Simulation summary

Compound & Symmetry & Method & Result \\
\hline
P$_{2}$Sr$_{2}$Zn & Cmc2$_{1}$ & r2SCAN + spin-orbit coupling & S$_{undoped}$(600 K) -226 uV/K; S$_{undoped}$(900 K) -196 uV/K \\
orthorhombic GeS$_{2}$ & - & r2SCAN+rVV10 & c$_{V}$(298 K) 0.478 J/g·K \\